Simulation summary

When Na₂AgSb (Cmcm) is calculated with PET-MAD-S 1.6 (machine-learned potential), the E_form is -0.45 eV per atom.
When Nb₂Cr₂CN (P2₁/m) is calculated with MACE-MPA-0 (machine-learned potential), the E_form is -0.57 eV per atom.
We ran WC on InGa₂AlO₆ (Cm) (remark: doubtful: it includes the strain energy of another functional's geometry) and found that its E_form is -2.08 eV per atom.
When a freestanding sheet of WMoS₂Se₂ (Cm) (layer count 1) is calculated with PBE+D3(BJ), the E_form is -0.70 eV per atom.
We ran RPBE on hexagonal ReB2 (P63/mmc) (remark: doubtful: it includes the strain energy of another functional's geometry) and found that its E_form is -0.41 eV per atom.
We ran MACE-MPA-0 (machine-learned potential) on Pb₅S₃Se₂ (R3̄m) and found that its E_form is -0.55 eV per atom.
We ran vdW-DF2 on HfN (P6₃/mmc) (remark: doubtful: it includes the strain energy of another functional's geometry) and found that its E_form is -1.79 eV per atom. As measured, HfN (Fm-3m) has a formation enthalpy of -1.914 eV/atom (298 K).
We ran LDA on NaAgRe₂O₈ (I4̄) (remark: doubtful: it includes the strain energy of another functional's geometry) and found that its E_form is -1.82 eV per atom.
We ran PBEsol on a sheet of TiSnS2TeSe (remark: doubtful: it includes the strain energy of another functional's geometry) and found that its E_form is -0.67 eV per atom.
We ran RPBE on HgZnS₂ (Cm) (remark: doubtful: it includes the strain energy of another functional's geometry) and found that its E_form is -0.38 eV per atom.
When InAlSb₂ (R3m) is calculated with PBEsol, the E_form is -0.09 eV per atom.
We ran PET-OMat-S (machine-learned potential) on MnCo₃ (P4/mmm) and found that its E_form is 0.03 eV per atom.